[MS0] VIr6Rh (P4/mmm), W(V), 1 in every 4 substituted (remark: doubtful: it includes the strain energy of another functional's geometry): substitution energy E_sub = 0.84 eV
[HSE06 hybrid DFT] Mo2RhCo (P4/mmm), Nb(Mo), 1 in every 16 substituted: DOS within ~0.4 eV of E_F = 0.456 states/eV per atom
[HSE06 hybrid DFT] LuF3 (Pm-3m): calculated largest energy gap near the Fermi level = 8.970 eV, calculated gap between the highest occupied and lowest unoccupied levels = 8.970 eV
[r2SCAN meta-GGA] Cu3Nb2O8(001) surface (P-1), 11.5 Å thick layer (remark: not the ground state): maximum site-projected spin moment = 0.681 μ_B